Calculated properties

Task: estimate the HSE06 result for AuPt5 in P4/mmm, #123 (+1.2% (001) biaxial strain).
Answer: electronic density of states near the Fermi level (within about 0.2 eV) 1.033 states/eV per atom, energy relative to the unstrained structure 2.437 meV/atom and average in-plane stress (tensile positive) 0.799 GPa